BEEF-vdW predicts that Cu3Ti (space group Pmmn) has a formation energy per atom of -0.07 eV/atom.